Compound	Case	Theory	Remark	Shortest Ta–Ta bond [Å]	Largest bonded Ta–Ta distance [Å]	Minimum substrate–adsorbate bond length d(Ta–Cl) [Å]	Longest surface–adsorbate Ta–Cl bond [Å]
bare (110)-oriented tantalum surface	surface Ta atom (bonded to 10 Ta, and to 2 Cl of the adsorbate; 0.2 Å above the adsorbate-free surface's top heavy atom; one of 2 alike) beside the adsorbed product of the step TiCl3* → TiCl2* + Cl* (earlier: TiCl4 dissociates at its bond to Cl), surface coverage 0.81 nm⁻²	r2SCAN+rVV10	may be in another magnetic state; the product may have lower forms	2.87	3.35	2.70	2.77